Simulation summary

## Ga2Ca5Sb6(100) slab (No. 55), top layer Ca (out of CaGa), then Ga (out of CaGa) and Sb, from the bulk band edges
HSE06 results
ionisation energy: 2.6 eV

## TlF(001) slab (No. 57), top layer TlF, then TlF, from the bulk band edges
r2SCAN+rVV10 results
ionisation energy: 6.0 eV

## Cu4Gd4Rb2S9(001) slab (No. 12), top layer S, then Gd, from the bulk band edges
r2SCAN results
ionisation energy: 5.0 eV

## UBaO4(102) slab (No. 57), top layer O, then O and 2 O, from the bulk band edges
HSE06 results
ionisation energy: 7.1 eV

## ordered In0.5Al0.5As(11-20) slab (No. 160), top layer InAlAs2, then InAlAs2, from the bulk band edges
r2SCAN+rVV10 results
ionisation energy: 5.1 eV

## KNH2 (P21/m), (110) surface, ending in H over H and KN, from the bulk band edges
r2SCAN+rVV10 results
ionisation energy: 3.1 eV

## NbAgO3(210) slab (No. 221), top layer a half layer of AgO, then NbO2, from the bulk band edges
r2SCAN results
ionisation energy: 6.3 eV

## RbSbF6(01-12) slab (No. 148), top layer F, then F, from the bulk band edges
HSE06 results
ionisation energy: 11.4 eV

## SrNi2P2O8(001) slab (No. 2), top layer Sr, then 2 O, from the bulk band edges
r2SCAN+U results
ionisation energy: 4.8 eV

## Al3BN4(010) slab (No. 8), top layer Al3BN4, then Al3BN4, from the bulk band edges
HSE06 results
ionisation energy: 6.2 eV

## Mg3N2(110) slab (No. 206), top layer Mg3N, then 2 N, from the bulk band edges
r2SCAN results
ionisation energy: 4.7 eV

## ZnCu2GeSe4(110) slab (No. 82), top layer CuGeSe2, then CuZnSe2, from the bulk band edges
HSE06 results
ionisation energy: 5.3 eV

## NaPr2IrO6 (P21/c), (001) surface, ending in PrO over PrO, from the bulk band edges
HSE06 results
remark: 4f levels left out
ionisation energy: 4.1 eV

## Cd3Mg2TeS4(1110) slab (No. 119), top layer CdS, then Mg, from the bulk band edges
HSE06 results
ionisation energy: 5.7 eV

## GaSbS3(111) slab (No. 62), top layer S (out of GaS), then GaS, SbS, Ga (out of GaS) and S, from the bulk band edges
HSE06 results
ionisation energy: 6.6 eV

## BeGeP2(110) slab (No. 122), top layer P, then BeGe, from the bulk band edges
r2SCAN results
ionisation energy: 5.6 eV